Computed values

1. Fe3PtZr8 in C222: r2SCAN meta-GGA distance from zirconium to the furthest atom in its first coordination sphere 2.831 Å
2. Si2Zr in Cmcm: r2SCAN meta-GGA distance from zirconium to the furthest atom in its first coordination sphere 2.981 Å